Q: What does HSE06 on r²SCAN+rVV10 geometries give for 2H-WS2 (P63/mmc) with V on 12.5% of the W sites (2.3×10²¹ cm⁻³) (bulk layered crystal, periodic array of neutral dopants, at the undoped r2SCAN+rVV10 lattice, no spin-orbit coupling) (remark: not checked against measurements)?
A: The mean energy of the minority-spin V d level in the conduction band (above the valence band edge) is 2.67 eV, the bottom of the minority-spin V d level in the conduction band (above the valence band edge) is 2.09 eV, the top of the minority-spin V d level in the conduction band (above the valence band edge) is 3.00 eV, the occupancy of the minority-spin V d resonance in the conduction band is 0.0 % and the share on V of the minority-spin V d level in the conduction band is 36 %.